| Crystal | Space group | System | Functional | Remark | Result |
|---|---|---|---|---|---|
| low quartz (silica) | - | (Mg_Si–As_Si) defect complex, charge 0, spin 1/2, about C1 symmetry, nucleus: Si with 4 O at 1.61 Å, 1.61 Å from the atom with the most spin | r²SCAN on HSE06 geometries | HSE06, which gave the structure, may spread the hole too far; the isotropic part lacks core polarization | isotropic ²⁹Si hyperfine parameter A_iso 23.6 MHz; anisotropic ²⁹Si hyperfine constant b (A∥ = a + 2b) 0.66 MHz |
| Th2S3-type titanium(III) oxide | - | - | rev-vdW-DF2 | - | minimum O-O distance 2.393 angstrom; nearest O–Ti separation 1.995 angstrom; minimum Ti-Ti distance 2.836 angstrom |
| aqueous cleavage of the Si-O bond of Si(OH)-O at a bridgehead of the cage Si(OSiH2O)3SiH (a cluster model of SiO2) by HF2⁻ | - | 1 M etchant, 3 more waters treated explicitly, associative channel | PBE0-D3(BJ)/SMD//B3LYP-D4 | this method missed its lab check | ΔGRC relative to isolated reactants (T = 25 °C) 18.1 kJ mol⁻¹; free energy of the Si–F bond-forming transition state TS1 relative to the isolated reactants at 25 °C 51.3 kJ mol⁻¹; ΔGIM relative to the sum of the isolated reactants (adduct intermediate, T = 25 °C) 36.2 kJ mol⁻¹; G(TS2) − G(separated reactants) for Si–O bond breaking with H transfer at 25 °C 44.5 kJ mol⁻¹; Gibbs energy ΔG of the post-reactive complex relative to the reactants at infinite separation (25 °C) 7.8 kJ mol⁻¹ |
| Ti adatom on free-standing monolayer h-BN | - | - | HSE | not checked against measurements | E_f (q = 0) vs. hcp Ti 3.74 eV |
| Mo(CH3C(CH2)(CH3)N)((CH3)3CN)(N(CH3)2)2 adsorbed on Mo(111) | - | - | optB88-vdW//rev-vdW-DF2 | the same calculation in rev-vdW-DF2 missed its lab check | formation energy referenced to solid Mo and gas-phase CH₄, NH₃ and H₂ 5.72 eV |
| wurtzite AlN | P63mc | N on Al's site, charge -2, spin 1, about Cs symmetry, nucleus: N with 1 N at 1.33 Å, part of the defect and with the most spin | r²SCAN on HSE06 geometries | in a test radical the isotropic part was over 25% off the all-electron value | isotropic hyperfine parameter A_iso of ¹⁴N 44.2 MHz; axial part b of the ¹⁴N hyperfine interaction (A∥ = a_iso + 2b) -19.3 MHz |
| tetragonal (P42/nmc) Hf0.5Zr0.5O2 with Sc on 6.25% of the cation sites and compensating vacancies on 1.56% of the O sites | - | clamped to the polar phase's (111) plane at -3% biaxial strain, in its own lowest orientation, one quasi-random Hf15Zr15Sc2O63 cell | DFT-LDA | the same calculation in r2SCAN+rVV10 missed its lab check; the tetragonal cell is distorted, and is tetragonal only on average | tr(ε^S)/3 (static, relative) 22.1; zero-frequency out-of-plane permittivity, strain-clamped, with the fourfold axis roughly 55° from the film normal 19.6; smallest eigenvalue of the static εr tensor at zero strain change 17.0; middle eigenvalue of the static dielectric tensor at fixed strain 22.5; largest principal low-frequency dielectric constant, clamped (fixed strain) 26.8 |
| a-In-Zn-O (cation ratio In:Zn = 1:3) | - | Zn atom (neighbours O at 1.97, 1.97 and 2.07 Å; H at 1.61 Å; nearest metal Zn at 2.63 Å; 1.61 Å from the defect) at interstitial H (charge -1; as H on metal; nearest metals Zn at 1.6 Å, Zn at 1.7 Å, In at 2.7 Å, Zn at 2.7 Å and In at 2.8 Å) | LAK ΔSCF on r²SCAN geometries | not checked against measurements; a learned potential made the glass; usually not the lowest form at this charge; without the cell's charged background, about 0.2 eV higher per unit of positive charge | zinc 2p core-level binding energy minus its mean value in the film without defects 0.31 eV |
| N_O defect in a-In-Ga-Zn-O with a cation ratio of In:Ga:Zn = 4:1:1 | - | at the position of a host O atom formerly bound to In (2.11 Å), In (2.11 Å) and In (2.11 Å) | HSE06 (relaxed in HSE06) | a learned potential made the glass; not checked against measurements, and a related check on crystals missed; one site in one model; may include the glass's own relaxation | (0/+) thermodynamic transition level below the conduction band edge 1.14 eV; (-/0) thermodynamic transition level below the conduction band edge 0.72 eV; (-/+) thermodynamic transition level above the valence band edge 1.37 eV; (0/+) thermodynamic transition level above the valence band edge 1.16 eV; (-/0) thermodynamic transition level above the valence band edge 1.58 eV |
| bare Pt(111) | - | 0.80 nm² cell | RPBE//r²SCAN+rVV10 | r2SCAN+rVV10's magnetism here may be an artefact | electronic work function 5.50 eV |
| 3C-SiC (F-43m) with Al on 1.56% of the Si sites (7.6×10²⁰ cm⁻³) | - | periodic array of neutral dopants, at the undoped r2SCAN lattice, no spin-orbit coupling | r²SCAN | not checked against measurements | doping-induced valence band edge shift (aligned at the host cores) 0.070 eV; remaining spectral weight at the top of the valence band 90 %; proportion of the VBM wavefunction residing on Al 1.8 %; shift of the conduction band minimum on doping, referenced to the host atomic cores 0.040 eV; conduction-band-edge spectral weight after doping 100 %; CBM weight on Al 0.7 % |
| amorphous mixed oxide of indium, gallium and zinc in the atomic proportions 2:1:1 | - | O atom (neighbours Ga at 2.02 Å (which has 6 O), In at 2.14 Å (4 O), In at 2.27 Å (5 O), In at 2.32 Å (4 O); 2.91 Å from the defect) at an O vacancy (charge +1; the missing O was bonded to 4 In; nearest metals In at 1.9 Å, In at 2.3 Å, In at 2.5 Å, In at 2.7 Å and In at 3.6 Å) | HSE06 on r²SCAN geometries | not checked against measurements; a learned potential made the glass; this form is never the stable one in HSE06 | ¹⁷O Fermi contact term -39.4 MHz; ¹⁷O hyperfine principal value (smallest in magnitude) -30.5 MHz; intermediate-magnitude ¹⁷O A-tensor principal component -30.8 MHz; largest-magnitude principal value of the ¹⁷O hyperfine tensor -56.9 MHz |
| beta-silicon nitride | - | Alᵢ, charge state +3 | r²SCAN + T-matrix | not checked against measurements; the defect's scattering is probably a little low; a weak resonance can come from the cell's size; this method makes the pure crystal's conductivity far too high | resonance frequency for phonon scattering 4.0 THz |
| substitutional Ti on Ru sites at the Σ3 (112)[11̄0] STGB in CsCl-structured RuAl | - | number of solute atoms per unit GB area = 4.59 nm⁻² | r²SCAN + Landauer transport | this method missed its lab check on pure metals' clean boundaries; the solute changed the boundary's structure; may not be converged | change in specific resistance relative to the clean grain boundary 1.04 fΩ m²; Sharvin-corrected specific resistance 1.70 fΩ m²; mean probability of electron backscattering at the interface 69.9 %; G/A (Landauer) 0.4116 ×10¹⁵ S/m² |
| AlCl adlayer on the Cu(111) surface | - | A = 0.9 nm² | RPBE//rev-vdW-DF2 | not checked against measurements; at best metastable in rev-vdW-DF2 | coverage-averaged adsorption energy at 8.9/nm², per adsorbate, negative when stable -1.68 eV |
| P42/mnm phase of SnO₂ in which fluorine substitutes for 1.04% of the oxygen atoms (5.7×10²⁰ dopants per cm³) | - | neutral dopants in a periodic supercell, undoped r2SCAN lattice parameters, without SOC | LAK on r²SCAN geometries | the same calculation in HSE06 missed its lab check | EF relative to the VB edge 2.997 eV; blue shift of the absorption edge 0.941 eV; electron optical mass 0.352 m_e; unscreened plasma frequency 1.50 eV |
| ZrO₂:Al (Pca2₁, 6.25% cation-site substitution, 1.56% of O sites vacant for charge balance) | - | film orientation (111), 0% biaxial strain, single quasi-random Zr₃₀Al₂O₆₃ supercell, lowest unconstrained path located for switching 32 formula units | HSE06 on r²SCAN+rVV10 geometries | - | calculated energy gap (at the transition state) 5.10 eV |
| e + HfOBr → O + HfBr+ + 2e (dissociative ionization, gas phase) | - | - | PBE0-D3(BJ)//ωB97X-D3(BJ) | not checked against measurements | thermochemical threshold at 0 K 14.43 eV |
| MoBe₁₂ | I4/mmm | at the r2SCAN equilibrium geometry | LAK + Boltzmann transport with a constant mean free path | not checked against measurements | three-axis average of the transverse orbital MR at a field-mean free path product of 100 T nm 3.0 %; three-axis average of the transverse orbital MR at a field-mean free path product of 1000 T nm 72 %; three-axis-averaged longitudinal orbital magnetoresistance at Bλ = 100 T·nm 1.2 %; three-axis-averaged longitudinal orbital magnetoresistance at Bλ = 1000 T·nm 16 % |
| clean Ru(0001) | - | surface Ru atom (bonded to 9 Ru, and to 2 C and W of the adsorbate; 0.1 Å above the adsorbate-free surface's top heavy atom) beside intact adsorbed W(CO)6, coverage = 0.99/nm2 | r²SCAN ΔSCF on r²SCAN+rVV10 geometries | its lab check passed, but had no case like this; at best metastable, as a reacted form is lower | Ru 3d5/2 core-electron binding energy (CEBE) from EF on a scale anchored to one measured line 279.77 eV; Ru 3d5/2 chemical shift referenced to the substrate's own Ru 3d5/2 line -0.22 eV; Ru 3d5/2 BE shift from the substrate line (initial-state part only) -0.25 eV; final-state contribution to the Ru 3d5/2 core-level shift relative to the substrate peak 0.03 eV |
| aqueous [Sc(OH)₃(H₂O)₃] complex | - | distorted octahedral, S = 0 | ωB97M-V/SMD//B3LYP-D4 with no outer waters | - | q_IAO(Sc) 1.32 e; mean IAO fragment charge per hydroxido ligand -0.58 e; mean IAO charge of the aqua ligands 0.14 e; partial charge on the most positive H atom from intrinsic atomic orbital analysis 0.431 e |
| NEt3 adsorbed on W(110), with half a layer of O in threefold hollows (2×1) | - | adsorbed without dissociation, 0.88/nm² | r²SCAN+rVV10 | - | E_def(surface) 0.04 eV; deformation energy of the adsorbate 0.26 eV; ΔE_int of the deformed adsorbate and slab -1.20 eV; Ec^nl contribution to E_ads -0.63 eV |
| gaseous V(OiPr)2 | - | name: diisopropoxovanadium | B2GP-PLYP-D3(BJ)//ωB97X-D3(BJ) | not checked against measurements; spin-contaminated | electron affinity at the fixed neutral geometry 0.05 eV; EA (adiabatic) 0.10 eV; anion VDE 0.12 eV |
| L12 lanthanum tristannide | - | - | r²SCAN (VASP) | not checked against measurements; the lattice has imaginary phonons at 295 K in one or more functionals | spin-summed Fermi surface area 33.6 Å⁻²; ⟨vF⟩ 9.44 ×10⁵ m/s; density of states at the Fermi level 0.698 states/(eV atom) |
| Ge-substituted ZrO₂ with the tetragonal P42/nmc structure and an Ge cation fraction of 6.25% | - | Zr₃₀Ge₂O₆₄ SQS supercell, one configuration, matched to the polar phase's (111) plane at -2% biaxial strain, own lowest-energy orientation | r²SCAN | not checked against measurements; the tetragonal cell is distorted, and is tetragonal only on average | orientationally averaged ε∞ 4.97 |
| LaF₃(0001) | - | ligand transfer F* + SiBr4 → Br* + SiFBr3, which hands Br to a top La atom (originally bonded to 9 F), cell area 1.33 nm² | r²SCAN+rVV10 | - | equilibrium length of the newly formed Br-La bond in the optimized product structure 3.07 angstrom |
| anatase TiO₂ with 1 Ti replaced by C in a supercell of 8 formula units | - | stress-free, space group P1, the ideal anatase cell's axes a ≤ b | PBEsol on r²SCAN+rVV10 geometries | this method missed its lab check | optical relative permittivity parallel to a 6.12; clamped-ion permittivity along the b axis 5.56; high-frequency relative permittivity parallel to the c axis 5.49 |
| interstitial F in amorphous In-Zn oxide (In:Zn = 1:5) | - | at a site where it rests at charge -1 as a fluoride ion, with F bonded to In at 2.13 Å, In at 2.38 Å, Fermi level at the conduction band minimum, against ½F2 | HSE | a learned potential made the glass; not checked against measurements; one site in one model | defect formation energy E^f[X^q] for q = -1 -3.26 eV |
| free-standing (0001)-cut membrane of corundum-structured Al₂O₃ (R3̄c) comprising 8 cationic layers | - | Miller indices referred to a 4.8 × 4.8 × 13.0 Å cell, 1 NH₃ adsorbed per 20 Å² surface cell on each side | r²SCAN+rVV10 | not checked against measurements | tensile (+) or compressive (−) surface stress along the cell's 4.75 Å axis -3.89 N/m; surface stress τ transverse to the 4.75 Å unit-cell edge (τ > 0 tensile) -3.12 N/m; magnitude of the shear component of the surface stress along the 4.75 Å axis 0.18 N/m |
| α-quartz germanium dioxide | P3₁21 | (Hᵢ–F_O) defect complex, lowest-energy configuration for each charge state | HSE | the pair may not be bound; energies and stresses disagree on it; not checked against measurements | d(ET − EV)/dp, +2/0 level 58 meV/GPa; pressure coefficient of the (+2/0) transition level relative to the conduction band, as depth below the CBM -2 meV/GPa |
| free-standing (001) slab of polar orthorhombic (Pca21) ZrO₂ with 6 cation layers | - | [001] polar axis, 1×2 in-plane cell, 3 F⁻ per 53 Å² cell added to the positive side, each paired with one F replacing O on the negative side | r²SCAN+rVV10 | not checked against measurements; the k-mesh can miss a band edge | ionisation energy EI on the P+ side 7.27 eV; ionization potential of the negatively polarized surface 7.57 eV; electron affinity E_vac − EC on the side with positive bound polarization charge 3.17 eV; electron affinity (negative polarization face) 3.47 eV; calculated energy gap (counting any surface states) 4.10 eV |
| Si₃Ge (space group P-4m2) with substitutional P occupying 3.12% of the Ge sublattice (3.8×10²⁰ atoms/cm³) | - | ordered alloy, neutral dopants in a periodic supercell, undoped r2SCAN lattice parameters, without SOC | LAK on r²SCAN geometries | the same calculation in HSE06 missed its lab check | calculated Eg(doped) − Eg(undoped), taken between host-like band edges -0.042 eV |